Simulation summary

Within revTPSS, ordered Si0.5Sn0.5 (space group Cm) ((001) in-plane biaxial strain of +2%) is found to have a volume of 21 Å³ per atom.
Within PBE, CsCl-type CaHg is found to have a lattice constant a of 3.802 Å, a density of 7.271 g/cm³ and a mean distance to the nearest neighbour of 3.293 Å. Experimentally, it has a = 3.759 Å (CsCl type).
Within PBEsol, strontium zirconium oxide (space group R3m) is found to have a hole mass (harmonic mean over directions) of 1.326 m_e.
Within PBEsol, LuSc5Ta2O14 (space group C2) ((001) in-plane biaxial strain of +1.2%) is found to have a lattice constant a of 10.13 Å, a lattice constant b of 7.224 Å, a lattice constant c of 7.093 Å, a density of 6.307 g/cm³, a mean distance to the nearest neighbour of 2.024 Å and a shortest distance from O to its first shell of neighbours of 1.901 Å.
Within PET-MAD-S 1.6 (machine-learned potential), ordered Sc0.6In0.4N (space group R-3m) is found to have an elastic constant C44 of 99.84 GPa, a Poisson's ratio (Hill average) of 0.237, a longitudinal speed of sound in a polycrystal of 7.646 km/s, a transverse speed of sound in a polycrystal of 4.487 km/s and an elastic Debye temperature of 650.8 K.
Ta2NbN3 (space group P-62m) ((0001) in-plane biaxial strain of -1.5%) was studied in PET-MAD-S 1.6 (machine-learned potential), where its volume equals 11 Å³ per atom.
YScN2 (space group P4/mmm) was studied in PBE+D2, where its formation energy equals -1.8 eV per atom.
TaNb2CN2 (space group Immm) was studied in PET-OMAD-S (machine-learned potential) (remark: without LO-TO splitting), where its highest zone-center phonon frequency equals 704 cm⁻¹.
NiAg (space group R-3m) ((11-20) in-plane biaxial strain of +3%) was studied in PBE, where its density of states at the Fermi level equals 1.068 states/eV per atom, its mean Fermi velocity equals 3.188 10⁵ m/s, its energy relative to the unstrained cell equals 16.88 meV/atom and its mean in-plane stress, positive in tension equals 6.229 GPa.
Ir4Ni4Ge3Si5 (space group Pm) was studied in PBEsol, where its shortest distance from Ni to its first shell of neighbours equals 2.261 Å and its longest distance from Ni to its first shell of neighbours equals 2.949 Å.
brannerite-type thorium titanate was studied in LDA, where its hole mass (harmonic mean over directions) equals 1.264 m_e.
Within r2SCAN, Ti2AgCu (space group P4mm) (+2.25% shear strain between [001] and [100]) is found to have a density of states within about 0.2 eV of the Fermi level of 0.546 states/eV per atom and a mean Fermi velocity of 3.809 10⁵ m/s.
zirconium oxide (space group Pca2_1) ((001) in-plane biaxial strain of -1%) was studied in rigid-ion Morse (force field), where its lowest optical phonon at the zone centre (negative if imaginary) equals 181.5 cm⁻¹.
Si2CGe (space group Pmm2) was studied in PBE, where its density of states within about 0.2 eV of the Fermi level equals 0.128 states/eV per atom.
Within LAK, VWN2 (space group Pmm2) (ε_[001] = -0.8%, uniaxial) is found to have a density of states within about 0.2 eV of the Fermi level of 0.482 states/eV per atom, a mean Fermi velocity of 3.905 10⁵ m/s, an energy relative to the unstrained cell of 1.299 meV/atom and a uniaxial stress, positive in tension of -4.912 GPa.
Within PBEsol, ordered Cd0.5Zn0.5O (space group R3m) ((0001) in-plane biaxial strain of +1%) is found to have a volume of 14 Å³ per atom.
CsRbMnCl4 (space group I4mm) (magnetic ordering: ferromagnetic) was studied in PBE, where its elastic Debye temperature equals 169.1 K.
Within HSE06@PBE, GaAlAsSb (space group R3m) ((0001) in-plane biaxial strain of -1%) is found to have a computed band gap of 0.9 eV.
HfTiSi2O8 (space group I-4) was studied in PBEsol, where its volume equals 9 Å³ per atom.
caesium lead iodide (space group P4/mbm) ((001) in-plane biaxial strain of -1.5%) was studied in B3LYP, where its computed band gap equals 2.3 eV.
Within PBE, CuBiO2 (space group R-3m) (at the lattice parameters of NaBiO2) (remark: doubtful) is found to have a density of states within about 0.2 eV of the Fermi level of 0.162 states/eV per atom.
PbCaVO4 (space group I4mm) was studied in PBE (remark: doubtful: it includes the strain energy of another functional's geometry), where its formation energy equals -2.3 eV per atom.
Within PBE, BaSnPCl (space group R3m) (remark: doubtful) is found to have a mean electron effective mass of 0.31 electron masses.
CoNi2Cu4 (space group Imm2) was studied in PBE, where its longest distance from Co to its first shell of neighbours equals 2.580 Å.
Fe5Pd (space group P-3m1) was studied in PBEsol (remark: not the ground state), where its net magnetic moment equals 2.2 μB per atom.
tungsten telluride (space group R3m) was studied in LDA, where its shear modulus (Hill average) equals 36.64 GPa, its Young's modulus (Hill average) equals 89.23 GPa, its elastic constant C11 equals 155.0 GPa, its elastic constant C12 equals 33.99 GPa and its elastic constant C13 equals 22.17 GPa. Measurements on WTe2 (Pmn21) find a Young's modulus of 149.1 GPa (monolayer).
ordered W0.5Mo0.5 (space group Cmmm) ((001) in-plane biaxial strain of -4.5%) was studied in PBE, where its density of states within about 0.2 eV of the Fermi level equals 0.556 states/eV per atom, its mean Fermi velocity equals 7.778 10⁵ m/s, its energy relative to the unstrained cell equals 115.2 meV/atom and its mean in-plane stress, positive in tension equals -27.42 GPa.
Within PBEsol, zinc-blende Si0.5Ge0.5 ((001) in-plane biaxial strain of +1.5%) is found to have a computed band gap of 0.2 eV. In experiments on Si0.5Ge0.5 (alloy, amorphous), the optical gap is 1.45 eV (film, hydrogenated a-Si,Ge:H, about 50 at.% Ge, glow discharge, Tauc plot).
Within PBE, ordered Hf0.75Zr0.25O2 (space group Amm2) ((001) in-plane biaxial strain of +1.6%) is found to have a longest distance from O to its first shell of neighbours of 2.094 Å and a strain normal to the (001) plane of -0.589 %.
CsH2SbO4 (space group P21) (-1.5% biaxial strain in the (001) plane) was studied in PBE+D3, where its computed band gap equals 2.8 eV.
Ge2SSe3 (space group C2) was studied in r2SCAN, where its mean electron effective mass equals 1.00 electron masses.
Within PBE, HfTaC2 (space group R-3m) is found to have a density of states within about 0.2 eV of the Fermi level of 0.221 states/eV per atom.